First-principles data

Sr2SnF6 (P-1) by r2SCAN+rVV10 -> D_calc 4.68 g cm⁻³, ΔE vs. competing phases 12 meV atom⁻¹, cohesive energy (E_coh) 5.07 eV/atom
zinc-blende CdTe (F-43m) by PBE -> D_calc 5.50 g cm⁻³, cohesive energy (E_coh) 2.04 eV/atom; vs measured: density = 5.86 g/cm³ (cubic), cohesive energy = 96 kcal/mol (four-coordinate structure)
Na3TbICl5 (P3c1) by r2SCAN+rVV10 -> D_calc 3.28 g cm⁻³, ΔE vs. competing phases 41 meV atom⁻¹
Ba8Pt3P3 (R3) by r²SCAN -> D_calc 6.43 g cm⁻³, ΔE vs. competing phases 23 meV atom⁻¹, cohesive energy (E_coh) 4.14 eV/atom, DOS(EF) 0.59 per eV per atom
Hf5Sn2N4 (P-3m1) by r²SCAN -> D_calc 11.68 g cm⁻³, cohesive energy (E_coh) 6.59 eV/atom, DOS(EF) 0.437 per eV per atom
CaAl2O(BO3)2 (R-3c) by r²SCAN -> D_calc 2.41 g cm⁻³, ΔE vs. competing phases 20 meV atom⁻¹, cohesive energy (E_coh) 6.53 eV/atom
Cs3NaW2O8 (Pmn21) by r²SCAN -> D_calc 5.18 g cm⁻³, ΔE vs. competing phases 21 meV atom⁻¹, cohesive energy (E_coh) 5.33 eV/atom
Cu2BeSiSe4 (I-42m) by r²SCAN -> D_calc 5.06 g cm⁻³, ΔE vs. competing phases 37 meV atom⁻¹, cohesive energy (E_coh) 3.77 eV/atom
Cs2Pt3CdTl4 (P63/mmc) by r²SCAN -> D_calc 9.75 g cm⁻³, ΔE vs. competing phases -32 meV atom⁻¹, cohesive energy (E_coh) 3.07 eV/atom, DOS(EF) 0.28 per eV per atom
CaNi2As2 (I4/mmm) by PBE -> D_calc 6.07 g cm⁻³, ΔE vs. competing phases -36 meV atom⁻¹, cohesive energy (E_coh) 4.14 eV/atom, DOS(EF) 0.50 per eV per atom
Zr2Cu (I4/mmm) by r²SCAN -> D_calc 7.05 g cm⁻³, ΔE vs. competing phases -25 meV atom⁻¹, cohesive energy (E_coh) 5.22 eV/atom, DOS(EF) 0.53 per eV per atom
Re5Ga4Si6 (P4/n) by r²SCAN -> D_calc 11.33 g cm⁻³, ΔE vs. competing phases 38 meV atom⁻¹, cohesive energy (E_coh) 5.44 eV/atom, DOS(EF) 0.17 per eV per atom
LiSiBO4 (C2221) by r²SCAN -> D_calc 2.78 g cm⁻³, cohesive energy (E_coh) 6.13 eV/atom
ZrCu2Zn (Fm-3m) by r2SCAN+rVV10 -> D_calc 8.15 g cm⁻³, ΔE vs. competing phases -18 meV atom⁻¹, cohesive energy (E_coh) 4.23 eV/atom, DOS(EF) 0.30 per eV per atom
SmIr3B2 (P6/mmm) by r²SCAN -> D_calc 15.28 g cm⁻³, ΔE vs. competing phases 20 meV atom⁻¹, DOS(EF) 0.30 per eV per atom
DyNi2BeSi (P4/nmm) by r²SCAN -> D_calc 7.58 g cm⁻³, DOS(EF) 0.684 per eV per atom
TaCo2Ni (R-3m) by r²SCAN -> D_calc 12.54 g cm⁻³, ΔE vs. competing phases 0 meV atom⁻¹, cohesive energy (E_coh) 5.70 eV/atom, DOS(EF) 0.46 per eV per atom
MoIrPd (P2/m) by r²SCAN -> D_calc 14.75 g cm⁻³, ΔE vs. competing phases 47 meV atom⁻¹, cohesive energy (E_coh) 5.82 eV/atom, DOS(EF) 0.83 per eV per atom
Rh2GeSb (Pmn21), no spin by r²SCAN -> D_calc 9.83 g cm⁻³, cohesive energy (E_coh) 4.88 eV/atom, DOS(EF) 0.154 per eV per atom
ScHf5As6Se12 (P31m) by r²SCAN -> D_calc 6.29 g cm⁻³, cohesive energy (E_coh) 4.63 eV/atom, DOS(EF) 0.114 per eV per atom
Mg4PtO6 (C2/m) by r²SCAN -> D_calc 5.73 g cm⁻³, ΔE vs. competing phases 49 meV atom⁻¹, cohesive energy (E_coh) 5.00 eV/atom
MgPd2Sn (P63/mmc) by r²SCAN -> D_calc 8.12 g cm⁻³, ΔE vs. competing phases 83 meV atom⁻¹, cohesive energy (E_coh) 3.88 eV/atom, DOS(EF) 0.41 per eV per atom
Hf4Ir2Ga16H (I4mm), no spin by r²SCAN -> D_calc 9.84 g cm⁻³, cohesive energy (E_coh) 4.16 eV/atom, DOS(EF) 0.291 per eV per atom
Y5AgSn2 (Cmcm) by r²SCAN -> D_calc 5.80 g cm⁻³, ΔE vs. competing phases 42 meV atom⁻¹, cohesive energy (E_coh) 4.37 eV/atom, DOS(EF) 0.56 per eV per atom
TbRe2SiC (Cmcm) by r²SCAN -> D_calc 12.24 g cm⁻³, ΔE vs. competing phases -33 meV atom⁻¹, DOS(EF) 0.43 per eV per atom
normal spinel MgIn2O4 by r²SCAN -> D_calc 5.90 g cm⁻³, ΔE vs. competing phases 39 meV atom⁻¹, cohesive energy (E_coh) 4.69 eV/atom
LiMgTa4O12 (Pmmm) by r²SCAN -> D_calc 7.50 g cm⁻³, ΔE vs. competing phases 83 meV atom⁻¹, cohesive energy (E_coh) 6.75 eV/atom
RhCu2Be2 (I4/mmm) by r²SCAN -> D_calc 7.89 g cm⁻³, ΔE vs. competing phases 29 meV atom⁻¹, cohesive energy (E_coh) 4.50 eV/atom, DOS(EF) 0.21 per eV per atom
LiBiOCl2 (P4/nmm) by r2SCAN+rVV10 -> D_calc 5.48 g cm⁻³, ΔE vs. competing phases 28 meV atom⁻¹, cohesive energy (E_coh) 3.65 eV/atom
chalcopyrite LiAlTe2 by r2SCAN+rVV10 -> D_calc 4.03 g cm⁻³, ΔE vs. competing phases -56 meV atom⁻¹, cohesive energy (E_coh) 3.41 eV/atom
ZnInIO6 (P312) by r2SCAN+rVV10 -> D_calc 6.46 g cm⁻³, cohesive energy (E_coh) 3.64 eV/atom
Pd2Ag4Au3 (Cm) by r2SCAN+rVV10 -> D_calc 13.83 g cm⁻³, ΔE vs. competing phases 20 meV atom⁻¹, cohesive energy (E_coh) 3.76 eV/atom, DOS(EF) 0.28 per eV per atom